Calculated properties

| crystal | system | functional | D(E) averaged from about 0.2 eV below to about 0.2 eV above EF [states/eV per atom] | mean carrier speed at the Fermi energy [10⁵ m/s] | spin polarisation of the electronic states near the Fermi level [%] | maximum site-projected spin moment [μ_B] | strain energy [meV per atom] | mean in-plane stress (negative in compression) [GPa] |
|---|---|---|---|---|---|---|---|---|
| D022 VPd3 | (001) in-plane biaxial strain of +2%, no out-of-plane cell relaxation | DFT-PBEsol | 0.853 | 2.821 | 30.73 | 0.525 | 15.80 | 8.537 |